[HSE06 on r2SCAN+rVV10 geometries] 6.25 cat.% Sn-doped tetragonal HfO₂ (P42/nmc) with 3.12% uncompensated O vacancies per O site, stress-free, one quasi-random Hf30Sn2O62 cell (remark: not checked against measurements): HOMO energy relative to the polar Pca2_1 phase, anion-aligned = 0.20 eV, CBO with respect to the polar Pca21 phase, aligned at the anions = 0.56 eV
[PBEsol] cubic diamond (carbon), substitutional zinc atom, charge +1, 3 unpaired electrons (remark: its small supercell probably lowers the symmetry; from a small supercell, whose images affect the defect strongly): on-site IFC of Zn (softest axis) = 29.6 eV/Å², intermediate principal value of the onsite force-constant tensor Φ_ii of the zinc atom = 29.6 eV/Å², on-site IFC of Zn (stiffest axis) = 29.8 eV/Å²
[optB88-vdW//rev-vdW-DF2] CCHCHCHCH ring adsorbed on the silicon-terminated (210) face of TiSi (axes ordered b < c < a) (remark: the same calculation in rev-vdW-DF2 missed its lab check): formation energy ΔE_f with respect to gaseous CH₄ and H₂ = 4.80 eV
[r2SCAN-D4//PBE0-D3(BJ)] the gas-phase reaction NiCl2(OH2) → NiCl2 + H2O (remark: this method missed its lab check): reaction enthalpy for bond cleavage at 298 K = 74.2 kJ mol⁻¹